HSE run on Sr2LaSc3Sn2O12 (R3, no. 146) finished: volume = 13 Å³ per atom
r²SCAN run on Ag3AuGa3 (Amm2, no. 38) finished: volume = 17 Å³ per atom